Simulation summary

Ag₃PTe₄ (Pmn2₁, no. 31); HSE06; theoretical band gap 0.6 eV